Relaxed structures from a DFT study of the reaction TiCpCl3* → Ti(cyclo[CCHCHCHCH])Cl3* + H* on Al-terminated Al3Ti(110) precovered with 2.9 CH3CH(CH2)CH3 per nm²

They can include metastable forms and reference structures, such as a clean host or a free molecule. Learned potentials proposed many of the starting structures, and made any amorphous part.

A slab (Al66C16H36Ti18), relaxed in rev-vdW-DF2 with the first 48 atoms held:
136
Lattice="10.842 0 0 -2.7105 12.9145 0 0 0 27.5" pbc="T T F"
Al 1.355 2.152 6
Al 4.066 2.152 6
Al 6.776 2.152 6
Al 9.487 2.152 6
Al -1.355 6.457 6
Al 1.355 6.457 6
Al 4.066 6.457 6
Al 6.776 6.457 6
Al -1.355 10.762 6
Al 1.355 10.762 6
Al 4.066 10.762 6
Al 6.776 10.762 6
Al 0 0 7.355
Ti 2.711 0 7.355
Al 5.421 0 7.355
Ti 8.132 0 7.355
Ti 0 4.305 7.355
Al 2.71 4.305 7.355
Ti 5.421 4.305 7.355
Al 8.132 4.305 7.355
Al 0 8.61 7.355
Ti 2.711 8.61 7.355
Al 5.421 8.61 7.355
Ti 8.131 8.61 7.355
Al 1.355 2.152 8.71
Al 4.066 2.152 8.71
Al 6.776 2.152 8.71
Al 9.487 2.152 8.71
Al -1.355 6.457 8.71
Al 1.355 6.457 8.71
Al 4.066 6.457 8.71
Al 6.776 6.457 8.71
Al -1.355 10.762 8.71
Al 1.355 10.762 8.71
Al 4.066 10.762 8.71
Al 6.776 10.762 8.71
Ti 0 0 10.066
Al 2.711 0 10.066
Ti 5.421 0 10.066
Al 8.132 0 10.066
Al 0 4.305 10.066
Ti 2.71 4.305 10.066
Al 5.421 4.305 10.066
Ti 8.132 4.305 10.066
Ti 0 8.61 10.066
Al 2.711 8.61 10.066
Ti 5.421 8.61 10.066
Al 8.131 8.61 10.066
Al 1.351 10.76 11.321
Al 6.778 10.765 11.332
Al 6.777 2.147 11.39
Al 1.368 2.153 11.354
Al 4.067 2.156 11.41
Al 4.068 6.459 11.366
Al 6.772 6.457 11.405
Al 9.474 6.451 11.369
Al 9.499 2.146 11.481
Al 1.352 6.471 11.475
Al -1.356 10.758 11.493
Al 4.064 10.758 11.482
Ti 2.706 8.609 12.722
Ti 8.111 8.6 12.743
Ti 2.73 0 12.753
Ti 0.007 4.325 12.769
Ti 5.425 4.305 12.773
Ti 5.426 12.911 12.75
Al 0.014 0.022 12.983
Al 8.149 4.241 13
Al 2.705 4.383 13.013
Al -0.011 8.58 12.951
Al 5.403 8.655 12.951
Al 2.731 12.882 12.982
Al 1.349 10.743 13.912
Al 6.772 10.787 13.933
Al 6.771 2.118 14.035
Al 1.414 2.161 13.968
Al 9.452 6.441 14.006
Al 4.1 6.489 13.994
Al 6.779 6.458 14.05
Al 4.083 2.154 14.055
Al 9.485 2.122 14.318
Al -1.37 10.732 14.342
Al 4.062 10.773 14.339
Al 1.35 6.483 14.351
H 2.241 12.537 16.233
C 9.983 2.17 16.293
C 1.435 7.047 16.316
H 6.982 9.703 16.252
C 4.041 10.409 16.334
H 0.179 2.543 16.378
H 1.95 4.285 16.41
H 0.735 7.902 16.382
H 4.365 9.351 16.394
C -1.208 10.625 16.364
H 10.12 0.008 16.457
H -0.555 5.066 16.493
H 2.443 7.479 16.452
H -1.683 8.518 16.514
H 1.932 10.039 16.565
H -0.123 10.621 16.566
H 7.712 0.61 16.653
H 9.363 2.966 16.746
H 4.838 11.001 16.813
H -1.577 11.584 16.775
C 9.834 0.869 17.096
C -1.861 9.443 17.1
C 2.73 10.586 17.112
C 7.472 9.617 17.239
C 2.31 12.054 17.223
C 2.1 4.837 17.356
H 3.154 5.158 17.386
C -0.309 5.586 17.435
C 1.151 6.035 17.432
C 8.383 0.67 17.526
H -0.991 6.445 17.536
H 1.328 12.153 17.712
H 7.006 8.76 17.752
H 7.233 10.529 17.812
H 3.042 12.621 17.819
H 0.976 0.971 18.012
H 5.547 12.661 18.111
H 8.049 1.515 18.152
H 1.933 4.132 18.186
C -0.078 0.869 18.316
H -0.516 4.887 18.261
H 1.339 6.545 18.4
H 3.06 8.882 18.446
H -0.148 9.041 18.401
C -1.226 9.246 18.483
C 2.832 9.958 18.508
H 7.956 12.853 18.898
H -0.319 1.714 18.983
H -1.692 8.408 19.026
H 1.895 10.078 19.075
H -1.35 10.156 19.095
H 3.639 10.441 19.084
